First-principles data

## Zn4CuMn (No. 123)
DFT (r2SCAN) results
spectral reflectance R(λ) at 450 nm: 54 %
spectral reflectance R(λ) at 550 nm: 59 %
spectral reflectance R(λ) at 633 nm: 61 %
spectral reflectance R(λ) at 650 nm: 61 %

## CaPdZnAl (R3m)
DFT (r2SCAN) results
spectral reflectance R(λ) at 450 nm: 51 %
spectral reflectance R(λ) at 550 nm: 61 %
spectral reflectance R(λ) at 633 nm: 71 %
spectral reflectance R(λ) at 650 nm: 72 %

## CoVSc (No. 74)
DFT (r2SCAN) results
spectral reflectance R(λ) at 450 nm: 55 %
spectral reflectance R(λ) at 550 nm: 59 %
spectral reflectance R(λ) at 633 nm: 61 %
spectral reflectance R(λ) at 650 nm: 62 %

## Pd7Zr (No. 225)
DFT (r2SCAN) results
spectral reflectance R(λ) at 450 nm: 49 %
spectral reflectance R(λ) at 550 nm: 62 %
spectral reflectance R(λ) at 633 nm: 58 %
spectral reflectance R(λ) at 650 nm: 59 %

## LaBa (No. 129)
DFT (r2SCAN) results
spectral reflectance R(λ) at 450 nm: 60 %
spectral reflectance R(λ) at 550 nm: 59 %
spectral reflectance R(λ) at 633 nm: 60 %
spectral reflectance R(λ) at 650 nm: 61 %

## IrTi3N (No. 63)
DFT (r2SCAN) results
spectral reflectance R(λ) at 450 nm: 47 %
spectral reflectance R(λ) at 550 nm: 51 %
spectral reflectance R(λ) at 633 nm: 52 %
spectral reflectance R(λ) at 650 nm: 52 %

## BiTiZr (No. 63)
DFT (r2SCAN) results
spectral reflectance R(λ) at 450 nm: 47 %
spectral reflectance R(λ) at 550 nm: 50 %
spectral reflectance R(λ) at 633 nm: 51 %
spectral reflectance R(λ) at 650 nm: 52 %

## Ti8C3ON3 (R-3m)
DFT (r2SCAN) results
spectral reflectance R(λ) at 450 nm: 38 %
spectral reflectance R(λ) at 550 nm: 47 %
spectral reflectance R(λ) at 633 nm: 52 %
spectral reflectance R(λ) at 650 nm: 56 %

## Zr3Rh2IrGa3 (P-62m)
DFT (r2SCAN) results
spectral reflectance R(λ) at 450 nm: 52 %
spectral reflectance R(λ) at 550 nm: 54 %
spectral reflectance R(λ) at 633 nm: 49 %
spectral reflectance R(λ) at 650 nm: 48 %

## BiZn6Ag6 (No. 71)
DFT (r2SCAN) results
spectral reflectance R(λ) at 450 nm: 73 %
spectral reflectance R(λ) at 550 nm: 72 %
spectral reflectance R(λ) at 633 nm: 73 %
spectral reflectance R(λ) at 650 nm: 73 %

## Lu2YbPo4 (No. 10)
r²SCAN+rVV10 results
spectral reflectance R(λ) at 450 nm: 44 %
spectral reflectance R(λ) at 550 nm: 38 %
spectral reflectance R(λ) at 633 nm: 31 %
spectral reflectance R(λ) at 650 nm: 30 %

## Cu3Sc2Si (No. 194)
DFT (r2SCAN) results
spectral reflectance R(λ) at 450 nm: 53 %
spectral reflectance R(λ) at 550 nm: 51 %
spectral reflectance R(λ) at 633 nm: 55 %
spectral reflectance R(λ) at 650 nm: 54 %